Compound; Case; Method; Remark; Height above the adsorbate-free surface's top heavy atom [Å]
CoSi₂(111) without adsorbates, its outer trilayer consisting of one Co plane between two Si planes; "Ti atom (in Br3Ti; bonded to 3 Br, and to 4 Si and 3 Co of the surface) of reacted TiBr4 (split into Br3Ti (on Co and Si) and Br (on Co and Si)), coverage 0.91 per nm²"; r2SCAN+rVV10; other products may be lower; 1.4